Formula; Space group; System; Method; Remark; Result; measured
A15 triniobium aluminide; #223; -0.5% uniaxial strain along [001]; DFT-HSE06; -; theoretical E_gap 0.0 eV; unstrained Nb3Al (Pm-3n): band gap = 0 eV (a metal, no gap)
orthorhombic Zr2SiGeO8; #51; -; DFT-r2SCAN; -; mean atomic volume 11 A^3/atom; -
monoclinic NbWAl6; #12; -; MACE-MPA-0 (machine-learned potential); -; enthalpy of formation -0.3 eV per atom; -
In5AlN3Sb3; Amm2; -; DFT-PBEsol; -; DOS within ~0.4 eV of EF 0.309 states/eV per atom; -
orthorhombic WTiPt2; #65; -; SevenNet-l3i5 (machine-learned potential); -; softest optical mode frequency at q = 0 (negative if unstable) 43.55 cm⁻¹; -
tetragonal UNi2Si2; #129; -; DFT-r2SCAN; doubtful; "reflectivity at 589 nm 51.99 %; refractive index at a wavelength of 589 nm 3.286; extinction coefficient k at 589 nm 3.001; refractive index at a wavelength of 193 nm 2.014; extinction coefficient k at 193 nm 1.993"; -
orthorhombic TaCoIrNi; #47; -; HSE03; -; net magnetic moment μ 0.3 Bohr magnetons per atom; -
tetragonal Gd2S2Te; #139; -; DFT-PBEsol; -; mean atomic volume 26 A^3/atom; -